Calculated properties

Crystal & Space group & System & Theory & Remark & Result \\
\hline
Lu$_{4}$O$_{4}$HF$_{3}$ & #6 & - & HSE06+BSE & doubtful & lowest direct exciton binding energy 0.951 eV; E$_{opt}$ (first bright exciton) 5.255 eV; refractive index at 589 nm including excitonic effects 1.984 \\
Ga7P2As5 & R3m & - & vdW-DF-cx & - & theoretical E$_{g}$ (direct) 0.845 eV \\
ordered CdSi$_{0.5}$Ge$_{0.5}$P$_{0.5}$Sb$_{0.5}$As & #1 & - & SevenNet-l3i5 (machine-learned potential) & - & shear modulus (VRH average) 17.15 GPa; Young's modulus E in the Hill approximation 46.24 GPa; maximum zone-centre vibrational frequency of the computational cell 420.4 1/cm; energy relative to the composition-weighted average of Cd$_{2}$Si$_{2}$PSbAs$_{2}$ and Cd$_{2}$Ge$_{2}$PSbAs$_{2}$ in their C2 forms -4.198 meV per atom; Poisson's ratio (Hill) 0.348; longitudinal wave speed c$_{L}$ in a polycrystal 3.851 km/s \\
K4SeTe & R-3m & - & DD-r2SCANH & - & theoretical E$_{g}$ (direct) 3.826 eV \\
TaCuAl$_{4}$ & #123 & - & DFT (PBEsol) & - & compression modulus 103 GPa \\
BaSbAsO$_{6}$ & #149 & - & TPSS & - & m$_{e}$* 0.46 m₀ \\
Sr2SiF8 & C2/m & - & DFT (r2SCAN) & - & formation energy from the elements -3.9 eV atom⁻¹ \\
WPt$_{2}$Ni & #139 & on the lattice of WRu2Ni & DFT (r2SCAN) & - & magnetic moment 0.0 μB per atom \\